Simulation summary

| formula | system | theory | remark | segregation energy at the most stable site, relative to a substitutional site in bulk Mo (negative = favorable segregation) [eV] |
|---|---|---|---|---|
| Hf at the Σ7 (321)[-111] symmetric tilt grain boundary in bcc Mo | one impurity atom per 0.93 nm² | RPBE | the same calculation in r2SCAN missed its lab check | -0.71 |